Computed values

crystal	space group	system	theory	remark	result
S7SbTa4	P-6m2	middle dopant–dopant configuration	LDA	doubtful: it includes the strain energy of another functional's geometry	pair association energy (negative favors association) 0.256 eV
MgYAg6	C2/m	Hf substituting for Y, 1 in 4	r2SCAN	-	electronic DOS in a window of about ±0.4 eV centered on the Fermi energy 0.349 states/eV per atom
Br5Ca4P	C2/m	-	PBEsol	-	Voigt–Reuss–Hill shear modulus 13.42 GPa; Young's modulus (Voigt–Reuss–Hill average) 33.47 GPa; VRH Poisson's ratio 0.247; longitudinal acoustic velocity (polycrystalline average) 3.477 km/s; transverse acoustic velocity v_T in polycrystalline form 2.016 km/s
(101) AgSr2 surface	I4/mcm	15.8 Å thick	HSE06	doubtful: it includes the strain energy of another functional's geometry	surface energy 0.4 J/m^2
S8TiZr3	-	point defect As_S (next to 1 Ti and 2 Zr) in a sheet, 1 out of 24	LDA	doubtful: it includes the strain energy of another functional's geometry	energy of substitution 2.7 eV
Al7Cu	P1	neutral point defect V_Al (next to 8 Al and 4 Cu), 32-atom supercell	LDA	-	electronic DOS in a window of about ±0.4 eV centered on the Fermi energy 0.353 states/eV per atom
GaLiSe4Zn2	I-42m	neutral point defect Ga_Zn, 40-atom supercell, elemental reference states	HSE06	doubtful: it includes the strain energy of another functional's geometry	E_form 1.8 eV
(10-10) CuPd surface	R-3m	9.3 Å thick	PBEsol	-	E_vac − E_F 4.9 eV